- orthorhombic Y2LuAu5 (Amm2): LDA (remark: doubtful: it includes the strain energy of another functional's geometry) energy of mixing from Y3Au5 and Lu3Au5 in the P-62m structure -1.150 meV/atom